First-principles data

RPBE at r²SCAN's lattice predicts that sulfur incorporated on the silicon sublattice (SSi) in zincblende Si0.5Ge0.5 (F-43m) (Td-symmetric defect with charge q = +1 in the ordered alloy) (remark: the cell may be too small) has a ⟨d(S–Ge)⟩ (defect S, 4 neighbors, 64-site cell, 1 k-point) of 2.517 Å.